Simulation summary

LaPt₃Au (space group Imm2) by PET-MAD-S 1.6 (machine-learned potential) -> maximum zone-centre vibrational frequency of the computational cell 191.8 cm^-1
L12 Fe₃Ge, Ta dopant on a Ge site (Ta_Ge), 1 out of 8 by r2SCAN meta-GGA -> a-axis lattice constant 3.671 Å, ⟨dNN⟩ (dopant site, 12-fold coordination) 2.650 Å, volumetric strain based on volume per atom 0.450 %